Computed values

When a sheet of InGaSeTe is calculated with DFT-PBEsol (remark: doubtful), the ionization potential is 5.1 eV.
When a sheet of Y<sub>2</sub>Ge<sub>2</sub>S<sub>5</sub> is calculated with DFT-PBE, the ionization potential is 6.7 eV.
We ran DFT-r2SCAN on a sheet of Bi<sub>2</sub>Te<sub>2</sub>S and found that its ionization potential is 5.7 eV.
We ran SCAN on a sheet of SnGeSe4 and found that its ionization potential is 6.0 eV.
When a sheet of Ga<sub>4</sub>Se<sub>3</sub>S (in-plane ε<sub>xx</sub> = ε<sub>yy</sub> = -1%) is calculated with DFT-PBEsol, the ionization potential is 6.0 eV.
When a sheet of PbSeO<sub>3</sub> is calculated with TPSS, the ionization potential is 6.3 eV.
When a sheet of P<sub>2</sub>SeS<sub>2</sub> is calculated with DFT-PBEsol, the ionization potential is 6.0 eV.
When a sheet of MoS2 (+0.75% uniaxial strain along a shortest lattice vector) is calculated with DFT-PBEsol, the ionization potential is 6.0 eV.
We ran DFT-PBE on a sheet of WMoO<sub>6</sub> (remark: doubtful) and found that its ionization potential is 8.1 eV.
We ran DFT-HSE06 on a sheet of Sb4Se3Te3 (remark: doubtful) and found that its ionization potential is 5.3 eV.
When a sheet of ScGe2SbS5 is calculated with AM05 (remark: doubtful), the ionization potential is 5.3 eV.
We ran r2SCAN+rVV10 on a sheet of SnGeSb<sub>4</sub>Se<sub>8</sub> (remark: doubtful) and found that its ionization potential is 5.7 eV.
We ran DFT-PBEsol on a sheet of Sn5S9Se (+3% biaxial strain in its plane) (remark: doubtful) and found that its ionization potential is 6.6 eV.
When a sheet of CdGeCl6 is calculated with HSE06@PBE, the ionization potential is 8.7 eV.
We ran DFT-PBE on a sheet of HfZrSe<sub>4</sub> (-1.5% uniaxial strain along the shortest lattice vector) and found that its ionization potential is 5.5 eV.
We ran revPBE on a sheet of WMoS<sub>4</sub> (+3.2% uniaxial strain along the shortest lattice vector) and found that its ionization potential is 5.7 eV.